{"formula": "the reaction Al(CH3)2Cl* → Al(CH3)2* + Cl* on Al/Ni-terminated NiAl(110) precovered with 1.2 iPr-dad per nm²", "case": "1.64 nm² cell, iPr-dad: 1,4-diisopropyl-1,4-diazabutadiene", "xc": "rev-vdW-DF2", "remark": "the saddle has no imaginary mode on a rigid slab", "transition-state Al–Cl bond length for the bond being broken [Å]": 3.79, "net charge on the adsorbate at the saddle point (Bader partitioning) [e]": -0.34, "zero-point energy correction to the forward activation energy [eV]": -0.02}